{"compound": "pristine W(110)", "system": "reaction MoO2Cl2 → MoO2Cl* + Cl*, 1.13 nm² supercell, gas pressure 10 Pa", "method": "transition-state theory on rev-vdW-DF2//r2SCAN+rVV10", "remark": "this method missed its lab check on sticking probabilities; an upper limit; no saddle was found", "base-10 logarithm of the reactive sticking coefficient, 250 °C": 0.0}
{"compound": "bare Ru(0001)", "system": "reaction Mo(cht)(CO)3 → C10H7MoO3* + H* (by C-H scission; Mo(cht)(CO)3 = tricarbonyl(cycloheptatriene)molybdenum), 1.01 nm² cell, gas at 10 Pa", "method": "transition-state theory on optB88-vdW//r2SCAN+rVV10", "remark": "r2SCAN+rVV10 missed its lab check on sticking probabilities", "base-10 logarithm of the reactive sticking coefficient, 250 °C": 0.0}
{"compound": "gas-phase formation of Rh(CH3)(PF3)2 and Al(CH3)2Cl from RhCl(PF3)2 and Al(CH3)3 via ligand exchange", "method": "transition-state theory with Eckart tunneling on ωB97M-V//ωB97X-D3(BJ)", "remark": "not checked against measurements; in ωB97M-V at 300 °C it's limited by collisions, so only an upper bound; overstated, as the saddle lies below the reactants; the pair may be trapped as a complex", "log10 per-collision reaction probability (HPL, 100 °C)": 0.0, "log10 per-collision reaction probability (HPL, 200 °C)": 0.0, "log10 per-collision reaction probability (HPL, 300 °C)": 0.0, "log10 per-collision reaction probability (HPL, 400 °C)": 0.0}
{"compound": "gas-phase abstraction Mo((CH3)3CN)2(N(CH3)2)2 + H → Mo(CH3C(CH2)(CH3)N)((CH3)3CN)(N(CH3)2)2 + H2", "method": "transition-state theory with Eckart tunneling on ωB97M-V//ωB97X-D3(BJ)", "remark": "not checked against measurements", "log10 per-collision reaction probability (HPL, 100 °C)": -7.4, "log10 per-collision reaction probability (HPL, 200 °C)": -6.3, "log10 per-collision reaction probability (HPL, 300 °C)": -5.6, "log10 per-collision reaction probability (HPL, 400 °C)": -5.0}
{"compound": "gas-phase reaction CoCp(CO) + C6H5OH → CoH(OC6H5)Cp(CO)", "system": "second reactant: a molecular model of a phenolic hydroxyl; surface modeled: an oxidised carbon mask, or a resist", "method": "transition-state theory with Eckart tunneling on ωB97M-V//ωB97X-D3(BJ)", "remark": "not checked against measurements; needs a change of spin, so may be far slower", "log10 of the per-collision reaction probability for the singlet pathway at 100 °C in the high-pressure limit": -19.8, "log10 of the per-collision reaction probability for the singlet pathway at 200 °C in the high-pressure limit": -17.2, "log10 of the per-collision reaction probability for the singlet pathway at 300 °C in the high-pressure limit": -15.5, "log10 of the per-collision reaction probability for the singlet pathway at 400 °C in the high-pressure limit": -14.3}
{"compound": "gas-phase abstraction reaction of SiH2Cl2 with NH2 to give SiHCl2 and NH3", "method": "transition-state theory with Eckart tunneling on ωB97M-V//ωB97X-D3(BJ)", "log10 per-collision reaction probability (HPL, 100 °C)": -5.6, "log10 per-collision reaction probability (HPL, 200 °C)": -5.2, "log10 per-collision reaction probability (HPL, 300 °C)": -4.9, "log10 per-collision reaction probability (HPL, 400 °C)": -4.7}
{"compound": "clean (100)-oriented TiN surface", "system": "reaction [C5H4N]* + Ru(PhEt)(Et-chd) → [C5H4N]Ru(PhEt)* + Et-chd (Ru(PhEt)(Et-chd) = (1-ethyl-1,4-cyclohexadiene)(ethylbenzene)ruthenium) at a full inhibitor layer of pyridine (bound by pyridine → C5H4N* + ½ H2; 4.5 per nm²), 1.78 nm² supercell, gas pressure 10 Pa", "method": "transition-state theory on rev-vdW-DF2//r2SCAN+rVV10", "remark": "not checked against measurements; from a constrained structure, not a true saddle; with estimated vibrations", "base-10 logarithm of the reactive sticking coefficient, 250 °C": -60.9}
{"compound": "gas-phase formation of MoH(O)Cl3 and SiHCl3 from MoOCl4 and SiH2Cl2 via ligand exchange", "method": "transition-state theory with Eckart tunneling on ωB97M-V//ωB97X-D3(BJ)", "remark": "not checked against measurements", "log10 per-collision reaction probability (HPL, 100 °C)": -15.6, "log10 per-collision reaction probability (HPL, 200 °C)": -13.5, "log10 per-collision reaction probability (HPL, 300 °C)": -12.2, "log10 per-collision reaction probability (HPL, 400 °C)": -11.2}
{"compound": "reaction of MoF6 with Si2H6 to form Mo(SiH3)F5 and SiH3F in the gas phase", "method": "transition-state theory with Eckart tunneling on ωB97M-V//ωB97X-D3(BJ)", "remark": "not checked against measurements", "log10 per-collision reaction probability (HPL, 100 °C)": -28.3, "log10 per-collision reaction probability (HPL, 200 °C)": -23.4, "log10 per-collision reaction probability (HPL, 300 °C)": -20.2, "log10 per-collision reaction probability (HPL, 400 °C)": -18.0}
{"compound": "gas-phase reaction ScCl3 + HCOOH → Sc(HCOO)Cl2 + HCl", "method": "transition-state theory with Eckart tunneling on ωB97M-V//ωB97X-D3(BJ)", "remark": "this method missed its lab check on rates; in ωB97M-V at 300 °C it's limited by collisions, so only an upper bound; overstated, as the saddle lies below the reactants", "log10 per-collision reaction probability (HPL, 100 °C)": 0.0, "log10 per-collision reaction probability (HPL, 200 °C)": 0.0, "log10 per-collision reaction probability (HPL, 300 °C)": 0.0, "log10 per-collision reaction probability (HPL, 400 °C)": -0.2}
{"compound": "gas-phase reaction HfCl4 + SiF(OSiH3)3 → HfCl3F + SiCl(OSiH3)3", "system": "second reactant: a molecular model of a fluoride; surface modeled: silica", "method": "transition-state theory with Eckart tunneling on ωB97M-V//ωB97X-D3(BJ)", "remark": "not checked against measurements; another of the model's groups binds in the highest saddle, which may lie too low", "log10 per-collision reaction probability (HPL, 100 °C)": -12.3, "log10 per-collision reaction probability (HPL, 200 °C)": -11.1, "log10 per-collision reaction probability (HPL, 300 °C)": -10.4, "log10 per-collision reaction probability (HPL, 400 °C)": -9.8}
{"compound": "gas-phase reaction NbCl5 + CH3OH → Nb(CH3O)Cl4 + HCl", "method": "transition-state theory with Eckart tunneling on ωB97M-V//ωB97X-D3(BJ)", "remark": "this method missed its lab check on rates", "log10 per-collision reaction probability (HPL, 100 °C)": -4.2, "log10 per-collision reaction probability (HPL, 200 °C)": -4.3, "log10 per-collision reaction probability (HPL, 300 °C)": -4.3, "log10 per-collision reaction probability (HPL, 400 °C)": -4.3}